Calculated properties

- CuAg6 [R-3, no. 148]: hybrid DFT (HSE06) calculated electronic band gap 0.00 eV
- Mo2GaC, (10-10) film, about 8 Å thick, with Sn for the outermost Ga: vdW-DF3-opt1 calculated electronic band gap 0.00 eV